[PBEsol ΔSCF on r2SCAN+rVV10 geometries] bare α-Al2O3(0001), O atom (bonded to W, and to Al of the surface) of intact adsorbed WOCl4, coverage 0.73 per nm² (remark: not checked against measurements; partly dissociated, with a bond stretched by over 18%; at best metastable, as a reacted form is lower; a bond of the surface opens; less sure, as electrons probably drifted into a level that the hole pulls down): chemical shift ΔEb of the oxygen 1s binding energy relative to oxygen bonded to tungsten in WOCl4 vapour = -1.39 eV
[r2SCAN+rVV10] α-cristobalite SiO2(101) surface with 4.9 single silanol groups/nm², reaction O-H* + Ta(NtBu)(NEtMe)3 → O-Ta(NtBu)(NEtMe)2* + HNEtMe (first ligand exchange), simulation cell of area 1.63 nm²: vacuum-referenced highest occupied level of the unreacted slab = -8.31 eV, energy of the slab's lowest unoccupied state relative to the vacuum level before reaction = -1.60 eV, position of the slab's highest filled level on the vacuum scale following the reaction and release of any volatile product = -5.51 eV, slab ε_LUMO referenced to the vacuum level (after the step, any evolved gas removed) = -1.05 eV
[ωB97X-D3(BJ)] the gas-phase ligand exchange Sc(Me-amd)3 + BH3 → ScH(Me-amd)2 + BH2N(C(CH3)(NCH3))(CH3), Me-amd: N,N'-dimethylacetamidinate: TS entropy at 298 K and 1 bar relative to separated reactants (singlet pathway, step 2 of 2) = -162.2 J/(mol K), ΔZPE‡ relative to separated reactants (singlet path, step 2 of 2) = 10.2 kJ/mol
[binary-encounter-Bethe (BEB) theory on Hartree-Fock orbitals with an ωB97M-V threshold] gaseous SnO, name: tin monoxide (remark: not checked against measurements; its ionization threshold is unsure): total electron ionization cross section at 10 eV = 0.0344 Å², total electron ionization cross section at 12 eV = 0.642 Å², total electron ionization cross section at 15 eV = 1.59 Å²